* interstitial H near the interface of SiO2 on Si0.75Ge0.25(110) strained to Si, 1.3 Å into the amorphous SiO2 from interface 1, bonded to 1 O at charge +1, bonded to 1 Si at charge -1: TASK (remark: one site in one model; a metastable level in HSE06; its rebonding leaves an atom further out short of a bond; the same calculation in HSE06 missed its lab check) thermodynamic charge-state transition energy (0/-1) from the valence band top of Si₀.₇₅Ge₀.₂₅ 0.10 eV
* transition state of fluorine in-diffusion at the (110) surface of rhodium, F at 1.6 at./nm², between its strongest binding sites on the surface and within 2.15 Å below it: rev-vdW-DF2 (remark: the saddle leads to a state with a displaced host atom) signed vertical distance of F above the clean slab's top atoms -0.70 Å, d_min(F–Rh) 2.08 Å, Bader charge on F -0.63 e
* Cl adatom on Ni-terminated δ-Ni₂Si(100) (b < a < c setting) with 7.6 CH₃ nm⁻² preadsorbed, slab cell with a surface area of 1.05 nm²: RPBE//rev-vdW-DF2 (remark: the same calculation in rev-vdW-DF2 missed its lab check on clean surfaces; the layer rearranges into a higher form than its reference, and a lower one may exist; the search may have missed a lower arrangement of the layer) Ead (negative = bound) -1.75 eV, E_ads − E_ads(clean surface), positive if weaker 1.33 eV
* Si–N bond cleavage in Si(NHSiH₃)(NH₂)₂-NHSiH₃ (a silicon nitride cluster model) by HF₂⁻ with NH₄⁺ in aqueous solution, 3 additional explicit water molecules, 1 M preassociated etchant, associative pathway: PBE0-D3(BJ)/SMD//B3LYP-D4 (remark: this method missed its lab check; the change with temperature is unreliable; probably overstates the barrier, as another protonated group would leave first; ωB97M-V's Si-N barriers are far below those from measured etch rates) log10(k_Eyring/s⁻¹) per bond at 80 °C with 1 mol/L pre-associated etchant 5.8
* ZrB2 (space group P6/mmm), interstitial Cl, under 1 bar of Cl2, if no compound forms: DFT (r2SCAN) (remark: not checked against measurements) log10 of the chlorine solubility (atoms per host atom) at 100 °C -154.6, log10 of the chlorine solubility (atoms per host atom) at 400 °C -88.0, log10 of the chlorine solubility (atoms per host atom) at 800 °C -57.0
* CH3CH2CH adsorbed on Ir(100): rev-vdW-DF2 (remark: this method missed its lab check) E_form using CH₄ gas and H₂ gas as references 1.30 eV
* CH₃-precovered (5.4 nm⁻²), Si-terminated CoSi₂(111) with adsorbed CoCl₂, slab cell with a surface area of 1.12 nm²: rev-vdW-DF2 (remark: the surface itself rearranges; the layer rearranges into a lower form than its reference) minimum bond length from adsorbed-species cobalt to surface silicon 2.26 Å, shortest Co_ads–Co_surf distance 2.66 Å, minimum bond length from adsorbed-species chlorine to surface silicon 2.24 Å, r_max(Co–Cl), adsorbate-internal bonds 2.40 Å
* GaN(10-10), with one NH2 on each top Ga and one H on each top N, band of the scissor of NH2 bonded to Ga (2 modes per cell) at the reacting site after the step N-H* + HfCl4 → N-HfCl3* + HCl, 1.0 nm² cell: DFT (PBEsol) (remark: not checked against measurements; the product may have lower forms) absolute IR intensity A per cell (E-field perpendicular to the surface) 6.2 km/mol
* bare TiN(100), N atom (in C3H10NSi; bonded to H and Si, and to Ti of the surface) of the adsorbed product of the step SiMe3(NHSiMe3) → SiMe3* + NHSiMe3*, coverage 0.86 per nm²: RPBE ΔSCF on r2SCAN+rVV10 geometries (remark: not checked against measurements; the program warned about the relaxation's electronic state; the product may have lower forms; the hole is probably overscreened in this small cell) core-level N 1s binding-energy shift (relative to N bonded to H and 2 Si in gaseous SiMe3(NHSiMe3), after adding the adsorbate-free surface's work function) -3.18 eV
* CuAu-type In₀.₅Ga₀.₅As, (Te(As) + Zn(Ga)) complex, ordered alloy, ground-state structure in each charge state: DFT (r2SCAN) (remark: not checked against measurements) minimum principal component of the elastic dipole tensor for q = 0 (positive = expansive) 4.3 eV, second-largest principal component of the elastic dipole tensor for charge state 0 (positive if the defect expands the lattice) 4.3 eV, elastic dipole tensor, max. principal value (q = 0, > 0 for expansion) 5.6 eV
* α-Al2O3 (space group R-3c), N on O's site next to interstitial Cu, charge -1, spin 1/2, about C1 symmetry, nucleus: O with 4 Al at 1.81 to 2.08 Å and 1 Cu at 2.29 Å, 2.08 Å from the atom with the most spin: hybrid DFT (HSE06) (remark: this charge is never the stable one) ¹⁷O A-tensor eigenvalue of smallest magnitude -136 MHz, ¹⁷O principal hyperfine coupling constant (middle by magnitude) -136 MHz, ¹⁷O principal hyperfine coupling constant (largest in magnitude) -176 MHz, core-polarization contribution to the ¹⁷O isotropic hyperfine coupling constant 8.79 MHz
* gaseous GeCl3(OPh), name: trichloro(phenoxy)germane: G0W0@ωB97X-D3(BJ)//ωB97X-D3(BJ) binding energy of occupied level 1 counted down from the HOMO, degenerate levels counted once 9.1 eV, binding energy of occupied level 2 counted down from the HOMO, degenerate levels counted once 9.5 eV, binding energy of occupied level 3 counted down from the HOMO, degenerate levels counted once 11.5 eV, binding energy of occupied level 4 counted down from the HOMO, degenerate levels counted once 12.2 eV, binding energy of occupied level 5 counted down from the HOMO, degenerate levels counted once 12.5 eV, binding energy of occupied level 6 counted down from the HOMO, degenerate levels counted once 12.7 eV